{"formula": "Ga6N2P3As", "sg": "P3m1", "case": "neutral Ga vacancy (next to 3 N and 1 P), 48-atom cell", "xc": "PBEsol+D3(BJ)", "remark": "doubtful: the moment doesn't fit the electron count, so bands are partly filled on this k-mesh", "net μ_spin per cell [Bohr magnetons]": 1.997, "maximum local spin moment [Bohr magnetons]": 0.222}
{"formula": "AlBP2(1 0 0) slab", "sg": "Pmn21", "case": "12.1 Å thick film", "xc": "r2SCAN", "specific surface energy [J/m²]": 0.6}
{"formula": "AlCuNiZr", "sg": "F-43m", "xc": "vdW-DF-cx", "electronic density of states near the Fermi level (within about 0.2 eV) [states/eV per atom]": 0.449, "mean carrier speed at the Fermi energy [10⁵ m/s]": 3.764}
{"formula": "thortveitite-type In2Ge2O7", "sg": "C2/m", "case": "point defect Ag_In, 1 out of 6", "xc": "r2SCAN", "cell parameter a [Å]": 6.538, "b-axis length [Å]": 8.928, "length of lattice vector c [Å]": 4.957, "average nearest-neighbor distance at the 6-coordinate dopant site [Å]": 2.179, "change in cell volume per atom [%]": -0.348}